Simulation summary

| Formula | Symmetry | System | Theory | Remark | Result |
|---|---|---|---|---|---|
| CH3NH2* ⟶ CH3NH* + H* at the Si-terminated (011) facet of PtSi (lattice constants b < a < c) | - | - | rev-vdW-DF2 | not checked against measurements | reaction energy (each species adsorbed separately) -0.49 eV |
| fifth intermediate in the aqueous cleavage of the Si-N bond of Si(NHSiH3)2(OH)-NHSiH3 (a cluster model of silicon nitride) by water (helped by H3PO4) | - | 3 further explicit waters, etchant at 1 mol/L, associative path; at this point: adduct | B3LYP-D4/C-PCM | - | Si-N distance (bond to the leaving group) 1.998 Å |
| amorphous mixed oxide of indium, gallium and zinc in the atomic proportions 1:4:1 | - | O atom (neighbours Ga at 1.94 Å (which has 4 O), Ga at 2.00 Å (4 O), Ga at 2.01 Å (4 O); 1.81 Å from the defect) at an O vacancy (charge +1; the missing O was bonded to 3 Ga; nearest metals Ga at 1.8 Å, Ga at 2.0 Å, Ga at 2.2 Å, Zn at 2.9 Å and Ga at 2.9 Å) | DFT (r2SCAN) | a learned potential made the glass; it may ionize in a larger cell; this form is never the stable one in HSE06 | net s spin on the atom (in its PAW sphere) 0.012 electrons; net p spin on the atom (in its PAW sphere) 0.027 electrons |
| contact between the (110) face of body-centered cubic tungsten and the (001) face of ZrSi2 in the C49 structure | - | stack given from the bottom upwards, 12:3 matched surface cells, coherency strain up to 2.2%, azimuthal misorientation 17° between successive crystals' close-packed rows | PBEsol with spin–orbit coupling + Landauer transport | the same calculation in r2SCAN missed its lab check on sharp joins of pure metals; an idealized interface; may not be converged | specific resistance 3.75 fΩ m²; mean electron reflection probability (incident from the lower W) 77.1 %; mean electron reflection probability (incident from the upper ZrSi2) 55.1 %; Landauer conductance per area 0.1760 ×10¹⁵ S/m² |
| amorphous InGaZnO4 of low density (4.75 g/cm³) | - | Zn atom (bonded to 5 O; to 4 O without the defect; 3.53 Å from the defect) at an O vacancy holding one H (charge +1; as H on metal; the missing O was bonded to 2 Ga and 1 Zn; nearest metals Zn at 2.0 Å, Ga at 2.5 Å, Ga at 3.3 Å, In at 3.6 Å and In at 3.7 Å) | LAK on r2SCAN geometries | such values missed their lab check; a learned potential made the glass; includes a lasting rearrangement of the glass | quadrupole coupling C_Q of ⁶⁷Zn 18.7 MHz |
| MoBr(CO)4⁺ formation from gas-phase MoBr2(CO)4 (e⁻ + MoBr2(CO)4 → MoBr(CO)4⁺ + Br + 2e⁻) | - | - | B2GP-PLYP-D3(BJ)//ωB97X-D3(BJ) | not checked against measurements; a ground state's spin is unsure | thermochemical threshold energy at 0 K 10.41 eV |
| amorphous mixed oxide of indium, gallium and zinc in the atomic proportions 1:2:1 | - | Ga atom (bonded to 5 O; 3.16 Å from the defect) at interstitial H (charge -1; as H on metal; nearest metals Ga at 1.7 Å, Zn at 1.7 Å, Ga at 2.5 Å, Zn at 2.7 Å and Ga at 3.0 Å) | LAK on r2SCAN geometries | such values missed their lab check; a learned potential made the glass; usually not the lowest form at this charge; includes a lasting rearrangement of the glass | quadrupole coupling C_Q of ⁷¹Ga 16.9 MHz |
| baddeleyite-type hafnium oxide | - | Pd(i) diffusion, path: the lowest for long-range travel within one plane, charge 0 | DFT (r2SCAN) | not checked against measurements | lowest principal value of the saddle's elastic dipole less the ground state's orientation average (positive if it expands the crystal) 2.6 eV; middle principal value of the saddle's elastic dipole less the ground state's orientation average (positive if it expands the crystal) 15.2 eV; highest principal value of the saddle's elastic dipole less the ground state's orientation average (positive if it expands the crystal) 25.5 eV |
| Zn interstitial in carbon-doped oxide (SiCOH) with CH3:Si = 2:3 | - | EF at midgap | DD-PBE0 on r2SCAN geometries | not checked against measurements; the glass is a bond-switching model; no lower charge was tried | most stable charge state 0.00 e |
| substitutional S on the Al site at the Σ3 (111)[1-10] symmetric tilt grain boundary of CsCl-type RhAl | - | solute concentration at the boundary of 1 atom/0.61 nm² | RPBE | not checked against measurements | segregation energy from a substitutional site in bulk RhAl (negative if bound) (most stable site) -1.76 eV |
| gas-phase oxygen transfer Ru(chd)(CO)2 + N2O → RuO(chd)(CO)2 + N2 | - | chd: 1,3-cyclohexadiene | ωB97X-D3(BJ) | - | activation entropy at 298 K and 1 bar (from separated reactants, singlet path) -140.3 J/(mol K); zero-point contribution to the activation enthalpy (from separated reactants, singlet path) -7.1 kJ/mol |
| Pca2₁ Hf0.5Zr0.5O2 with 3.12% Ta on cation sites and 1.56% N on anion sites | - | zero external stress, random alloy modelled by one Zr16Hf15TaO63N SQS | hybrid DFT (HSE06) | not checked against measurements | Hill bulk modulus 214 GPa; Hill shear modulus 114 GPa |
| uncovered (111) face of iridium | - | Cl atom (bonded to 3 Ir of the surface; one of 2 alike) of the adsorbed product of the step TiCl3* → TiCl2* + Cl* (earlier: TiCl4 dissociates at its bond to Cl), coverage 0.98 × 10¹⁴ cm⁻² | RPBE ΔSCF on r2SCAN+rVV10 geometries | its lab check passed, but had no case like this; the product may have lower forms | core-level Cl 2p3/2 binding energy (from the Fermi level, calibrated to one measured line) 198.79 eV |
| α-cristobalite SiO2(101) slab bearing 4.9 NH2 per square nanometer of surface | - | band of the N-H stretch of NH2 bonded to Hf and Si (the higher in wavenumber of 2 such; one mode per cell) at the reacting site after the step N-H* + HfCl4 → N-HfCl3* + HCl, simulation cell of 1.6 nm² | DFT (PBEsol) | such values missed their lab check in r2SCAN+rVV10; one of several forms of this termination; the product may have lower forms | harmonic wavenumber 3429 cm-1 |
| otherwise Br-covered Si(001)-2×1 | - | reaction SiHCl3(g) → SiHCl2* + Cl* (dissociative adsorption) at the two atoms of one dimer (bare Si and bare Si), 2.36 nm² cell | transition-state theory on r2SCAN+rVV10 | this method missed its lab check on barriers | log10 of the rate of crossing the barrier in s⁻¹ (from the gas at 1 Torr, per free site, 400 °C) 2.2; log10 of the rate of crossing the barrier in s⁻¹ (from the gas at 1 Torr, per free site, 600 °C) 1.9; log10 of the rate of crossing the barrier in s⁻¹ (from the gas at 1 Torr, per free site, 800 °C) 1.8; log10 of the rate of crossing the barrier in s⁻¹ (from the gas at 1 Torr, per free site, 1000 °C) 1.8; log10 of the rate constant of crossing the barrier in s⁻¹ (from the adsorbed state, 400 °C) 9.7; log10 of the rate constant of crossing the barrier in s⁻¹ (from the adsorbed state, 600 °C) 10.2 |
| cubic molybdenum | Im-3m | substitutional Sn (Mo site) at the 1/2⟨111⟩ dislocation of edge character, b = 1/2⟨111⟩, ξ ∥ ⟨112⟩, (110) glide plane, defect repeated periodically every 7.7 Å along the line | DFT (PBEsol) | - | distance from Sn to its nearest atom (at the core) 2.76 Å; Löwdin charge of Sn (at the core) -0.39 e; distance of its best site from the core's centre 1.8 Å; excess Voronoi volume of its best site in the clean core 15.5 % |
| gallium nitride | - | palladium substituting for gallium, spin state with total moment 2 μB for defect charge +1 and 3 μB for defect charge 0 | HISS | such values missed their lab check | relaxation energy (charge +1, from the geometry of charge 0) 0.51 eV; Huang Rhys factor (charge +1, from the geometry of charge 0) 9.8; effective phonon energy (charge +1, along the +1/0 configuration coordinate) 44 meV; relaxation energy (charge 0, from the geometry of charge +1) 0.57 eV; Huang Rhys factor (charge 0, from the geometry of charge +1) 11; effective phonon energy (charge 0, along the +1/0 configuration coordinate) 45 meV |
| 3C-SiC (F-43m) with Al on 3.7% of the Si sites (1.8×10²¹ cm⁻³) | - | periodic array of neutral dopants, at the undoped r2SCAN lattice, no spin-orbit coupling | DFT (r2SCAN) | the same calculation in HSE06 missed its lab check | optical effective mass of the holes 0.789 m_e; unscreened plasma energy 1.77 eV |
| Ti-site co-substituted CaTiO3 perovskite (1 Y + 1 Nb, 8-f.u. cell) | - | zero-stress geometry in P1, lowest-energy atomic arrangement found, axes chosen so that apc ≤ bpc ≤ cpc | r2SCAN+rVV10 | not checked against measurements; includes local shifts around the defects | mean polar displacement of Ti along a 0.038 Å; mean polar displacement of Ti along b 0.014 Å; mean polar displacement of Ti along c 0.012 Å |
| CHNC adsorbed on Ru(0001) | - | - | optB88-vdW//rev-vdW-DF2 | the same calculation in rev-vdW-DF2 missed its lab check | formation energy (against CH4(g), NH3(g) and H2(g)) 3.09 eV |
| SiHCl(a) → SiH(a) + Cl(a) on the Rh(111) facet | - | - | harmonic transition-state theory on r2SCAN+rVV10//rev-vdW-DF2 | the same calculation in rev-vdW-DF2 missed its lab check on barriers; the slab's lower magnetic state isn't used | log10 of the forward rate constant in s⁻¹ (200 °C) 11.6; log10 of the forward rate constant in s⁻¹ (300 °C) 11.8; log10 of the forward rate constant in s⁻¹ (400 °C) 11.9; log10 of the backward rate constant in s⁻¹ (300 °C, per site at unit coverages) 6.8 |
| Ge vacancy near the interface of coherently strained Si0.75Ge0.25 on a Si(001) substrate | - | 0.7-Å depth into Si0.75Ge0.25 relative to interface 1, bonded to 4 Si atoms | TASK | one site in one model; the defect moves or rebonds away from this site; the same calculation in HSE06 missed its lab check | transition level above valence band of Si0.75Ge0.25 (-1/-2) 0.54 eV |
| amorphous mixed oxide of indium, gallium and zinc in the atomic proportions 1:1:2 | - | Ga atom (bonded to 4 O; 3.00 Å from the defect) at interstitial H (charge -1; as a hydroxyl; nearest metals Zn at 2.4 Å, Ga at 2.6 Å, Ga at 2.7 Å, Zn at 3.0 Å and Ga at 3.0 Å) | DFT (r2SCAN) | not checked against measurements; a learned potential made the glass; metals trap two of the electrons, and in HSE06 such forms are almost never as stable as charge +1; without the cell's charged background, about 0.2 eV higher per unit of positive charge; with the core hole its sign may differ | initial-state Ga 1s binding-energy shift (relative to its element's mean in the defect-free film) 0.40 eV; initial-state Ga 1s binding-energy shift (relative to the same atom without the defect) -0.40 eV |
| model structure 2 for the GeO2-on-Ge(001) system | - | Ge atom (bonded to 4 O at 1.74 to 1.77 Å; 4.8 Å into the amorphous GeO2 from the interface) in a stack | r2SCAN ΔSCF on HSE06 geometries | atoms' shifts narrowly missed their lab check; one small model of the interface; includes this model's interface dipole | core-level Ge 2p binding-energy shift (relative to the mean line inside the Ge) 2.18 eV |
| TiN(100) (clean surface) | - | reaction Ru(dmbd)(CO)3 → Ru(CO)3* + dmbd* (Ru(dmbd)(CO)3 = tricarbonyl(2,3-dimethylbutadiene)ruthenium) at a full inhibitor layer of ethanol (bound by EtOH → C2H5O* + ½ H2; 6.7 per nm²), 1.78 nm² slab cell, gas phase at 10 Pa | transition-state theory on optB88-vdW//r2SCAN+rVV10 | not checked against measurements; from a constrained structure, not a true saddle; with estimated vibrations | log10 of the rate constant of the reaction from the adsorbed state in s⁻¹ (250 °C) -33.2 |
| surface reaction NH2_ads + O_ads → NH_ads + OH_ads on Si-terminated Mo3Si(110) | - | - | rev-vdW-DF2 | not checked against measurements | reaction energy (each species adsorbed separately) 0.36 eV |
| Si-terminated bare CoSi2(111) surface (outermost trilayer Si-Co-Si) | - | surface Si atom (bonded to 3 Co and 3 Si, and to O of the adsorbate; 0.1 Å below the adsorbate-free surface's top heavy atom) beside intact adsorbed MeOH, coverage 0.91 × 10¹⁴ cm⁻² | r2SCAN ΔSCF on r2SCAN+rVV10 geometries | its lab check passed, but had no case like this | core-level Si 2p3/2 binding energy (from the Fermi level, calibrated to one measured line) 99.61 eV; core-level Si 2p3/2 binding-energy shift (relative to the substrate's own line) 0.22 eV; initial-state part of the Si 2p3/2 shift (relative to the substrate's own line) 0.28 eV; final-state (screening) part of the Si 2p3/2 shift (relative to the substrate's own line) -0.06 eV |
| gaseous Et2S2 | - | name: diethyl disulfide | r2SCAN-D4//ωB97X-D3(BJ) | this method's mean absolute error is over its lab check's limit | vertical ionization energy 8.42 eV; adiabatic electron affinity 0.34 eV |
| O_N at the 180° domain wall parallel to (10-10) in hexagonal wurtzite AlN | - | IDB* boundary (zigzag), defect carrying charge +1, sheet density of one defect per 185 Å², wall translated with a flat profile | PBEsol on r2SCAN+rVV10 geometries | not checked against measurements; uncorrected for its images' field, which can attract the wall | barrier for the wall to step through the defect (easier direction) 5.143 eV; barrier for the wall to step through the defect (harder direction) 5.342 eV; highest overall climb for the wall to pass the defect (easier direction) 5.725 eV; highest overall climb for the wall to pass the defect (harder direction) 5.725 eV |
| clean Cu(111) single-crystal surface | - | ordered monolayer of the thiol C7H8S (R-SH → RS* + ½ H2, R = benzyl), areal density 5.21 nm⁻², 2-molecule supercell | optB88-vdW on rev-vdW-DF2 geometries | this kind of calculation missed its lab check; without the metal adatoms that real thiolates bind; such changes were mostly too negative; noisy by about 0.05 eV | change in work function on coating -1.27 eV |
| amorphous Ta2O5 with 4.7 OH per nm² | - | tricarbonyl(trimethylenemethane)ruthenium adsorbed on a full inhibitor layer of acetic acid (bound by AcOH + OH* → C2H3O2* + H2O; 3.9 per nm²), 1.27 nm² cell | r2SCAN+rVV10 | one patch of a glass that a learned potential made; the slab has a lower form | shortest distance from the molecule's H to an inhibitor's C 2.47 Å; height of the precursor's Ru above the undisturbed layer's top heavy atom -1.0 Å; net Bader charge of the adsorbed molecule 0.01 e |
| the aqueous oxidation of the Si-Si bond of Si(SiH3)(OH)2-SiH3 (a cluster model of silicon) by H2O2 | - | 3 further explicit waters, etchant at 1 mol/L, multistep oxidation | ωB97M-V/C-PCM//B3LYP-D4 | this method missed its lab check; the change with temperature is unreliable | log10 of the Eyring rate per bond in s⁻¹ (80 °C, 1 mol/L of etchant) -1.9 |